[r2SCAN] bixbyite In2O3 [Ia-3], W on In's site, charge +3, on the In site with 6 O at 2.13 to 2.23 Å, atom: In with 6 O at 2.13 to 2.40 Å, 3.4 Å from the defect: Bader charge of In (ground state) = 1.94 e, change in the Bader charge of In (from the perfect crystal) = 0.00 e